Computed values

Compound; Symmetry; Functional; Result
AuPd2Mg3H3; Pmmm, #47; r2SCAN, fully quasi-harmonic; r2SCAN full-QHA average linear CTE at 300 K 27.1 10⁻⁶/K
Cu3Au-type Pt3Ti; -; r2SCAN; "r2SCAN full-QHA average linear CTE at 300 K 10.0 10⁻⁶/K; magnitude of negative relative to positive mode contributions to the thermal expansion coefficient at 300 K (r2SCAN) 0.0 %"
CdNa2SiSe4; I-42m, #121; r2SCAN+rVV10, fully quasi-harmonic; r2SCAN full-QHA average linear CTE at 300 K 33.9 10⁻⁶/K
Mo2P3; P-6m2, #187; r2SCAN; "r2SCAN full-QHA average linear CTE at 300 K 4.8 10⁻⁶/K; magnitude of negative relative to positive mode contributions to the thermal expansion coefficient at 300 K (r2SCAN) 0.0 %"